Calculated properties

According to PBEsol+D3(BJ), Zn substituting for Cd in Cs3CdBr5 (I4/mcm) (1 in 4) (remark: doubtful: it includes the strain energy of another functional's geometry) has a ΔE_sub of -0.34 eV.
According to MACE-MPA-0 (machine-learned potential), Se substituting for N (next to 4 Nb and 2 Zr) in ZrNbCN (Pmm2) (1 in 8) has a ΔE_sub of 2.97 eV.